DFT results

Rb₂PuO₂Cl₄ [C2/m, #12], (001) in-plane biaxial strain of +1.6%; mBEEF; largest local spin magnetic moment μ_spin: 2.101 Bohr magnetons; strain energy per atom: 0.621 meV per atom; direction-averaged in-plane stress σip (positive for tension): 0.365 GPa
UAuP2 [I4/mmm]; DFT-PBEsol (remark: doubtful); largest local spin magnetic moment μ_spin: 0.163 Bohr magnetons
BaInVF₆ [P3m1, #156], magnetic configuration: parallel; HSE12; largest local spin magnetic moment μ_spin: 1.539 Bohr magnetons
CsVCl₃ [P6₃/mmc, #194]; DFT-HSE06; largest local spin magnetic moment μ_spin: 1.800 Bohr magnetons [experimental value: ordered moment = 1.97 μB (CsNiCl3 type, for V)]